Calculated properties

* tungsten hemicarbide (space group #162), rhodium impurity atoms dissolved, rich limits set by the pure elements or spontaneous vacancies, ignoring other compounds: r2SCAN meta-GGA (remark: not checked against measurements) equilibrium activation energy for diffusion by the interstitial mechanism, relative to its most stable site (W-rich limit) 4.92 eV, equilibrium activation energy for diffusion by the interstitial mechanism, relative to its most stable site (C-rich limit) 4.96 eV